* GaCaGeH in P3m1, +1% biaxial strain parallel to (0001): LDA lowest optical phonon frequency at Γ (imaginary shown as negative) 150.5 cm⁻¹
* WPCl, 2D sheet: PBE lowest optical phonon frequency at Γ (imaginary shown as negative) 199.4 cm⁻¹
* Mg3HgO4 in Cmmm: MACE-MPA-0 (machine-learned potential) lowest optical phonon frequency at Γ (imaginary shown as negative) 87.44 cm⁻¹
* CaCO3 in R-3c, at 5 GPa: MACE-MPA-0 (machine-learned potential) lowest optical phonon frequency at Γ (imaginary shown as negative) 92.34 cm⁻¹